Calculations on a ligand-exchange intermediate for TaCl5(g) + In(CH3)3(g) → Ta(CH3)Cl4(g) + In(CH3)2Cl(g) (singlet state, off-pathway, with both old and new bonds present) with ωB97X-D3(BJ) yield a Ta-Cl distance (bond that the reaction breaks) of 2.54 Å, a Ta-Cl Mayer bond order (bond that the reaction breaks) of 0.62, a In-C distance (bond that the reaction breaks) of 2.45 Å, a In-C Mayer bond order (bond that the reaction breaks) of 0.30, a Ta-C distance (bond that the reaction forms) of 2.30 Å and a Ta-C Mayer bond order (bond that the reaction forms) of 0.79.

With ωB97X-D3(BJ), we obtain for the protonolysis reaction Ta(CH3)3Cl2(g) + CH3SH(g) → Ta(CH3S)(CH3)3Cl(g) + HCl(g) a Ta-Cl distance (reacting bond in the first reactant) of 2.33 Å, a Ta-Cl Mayer bond order (reacting bond in the first reactant) of 1.11, a Hirshfeld charge on the Ta in the first reactant of 0.68 e, a H-S distance (reacting bond in the second reactant) of 1.34 Å and a H-S Mayer bond order (reacting bond in the second reactant) of 0.98.